DFT results

WMo3 (space group Fm-3m), Re substituting for Mo (next to 8 Mo), 1 in 24 by DFT-r2SCAN -> lattice constant a 6.309 Å, mean distance from the doped site to its 8 nearest neighbours 2.726 Å
Ta3WSe8, neutral vacancy on the Se sublattice (site 3 of 4) in a sheet, calculated in a cell of 36 atoms by DFT-r2SCAN -> density of states within about 0.4 eV of the Fermi level 0.402 states/eV per atom
Sc6GaN7 (space group C2/m), C-on-N substitution (site 4 of 4), site fraction 1/21 by DFT-HSE06 -> theoretical widest gap near the Fermi level 0.871 eV, theoretical gap between filled and empty levels 0.000 eV
MgV2O2F8 (space group C2/m) by r²SCAN+D3(BJ) -> volume 13.9 Å³ per atom
tellurantimony (Sb2Te3), Cu-on-Sb substitution, doped with 25% copper by r²SCAN+rVV10 -> lattice constant a 4.165 Å, lattice constant c 29.39 Å, mean distance from the doped site to its 6 nearest neighbours 2.798 Å, change in volume per atom -10.28 %
orthorhombic perovskite BiInO3 (space group Pna2_1), (100) surface, 8.9 Å slab by DFT-PBEsol -> surface energy 0.86 J/m²
Co2Cu2Al (space group R-3m), (10-11) surface, 6.6 Å slab by DFT-r2SCAN (remark: doubtful) -> work function 4.26 eV
HfZrSn (space group Pnma), (010) surface, 9.6 Å slab by HISS+SOC -> density of states within about 0.2 eV of the Fermi level 0.791 states/eV per atom
Zr5AlSn2 (space group C2/c), neutral Sn on the Zr site (15-fold site), calculated in a cell of 32 atoms by DFT-r2SCAN -> density of states within about 0.4 eV of the Fermi level 0.763 states/eV per atom
Ni7Ag2 (space group P-31m), neutral vacancy on the Ni sublattice (next to 6 Ag and 6 Ni), calculated in a cell of 27 atoms by HSEsol (remark: doubtful) -> net spin moment of the cell 17.26 μB
CsSc2F7 (space group Cmmm), neutral F interstitial, 30-atom cell, from the pure elements by DFT-r2SCAN -> formation energy 0.31 eV
Ba3ReO6 (space group I4/m) by MACE-MPA-0 (machine-learned potential) -> volume 17.4 Å³ per atom
ordered NbWS2.5Se1.5 (space group Pm), P-on-S substitution (site 2 of 5), site fraction 1/10 by HSE06+D3(BJ) -> density of states within about 0.4 eV of the Fermi level 0.345 states/eV per atom
ordered Hg0.5Zn0.5Se0.25Te0.75 (space group P3m1), (11-20) surface, 6.6 Å slab by DFT-HSE06 (remark: doubtful: it includes the strain energy of another functional's geometry) -> surface energy 0.17 J/m²
Ta2W4Mo (space group R-3m), neutral H interstitial, 28-atom cell by DFT-HSE06 -> density of states within about 0.4 eV of the Fermi level 0.299 states/eV per atom
AgInSe2 (space group R-3m), Pt substituting for In, 1 in 7 by DFT-PBEsol -> density of states within about 0.4 eV of the Fermi level 0.209 states/eV per atom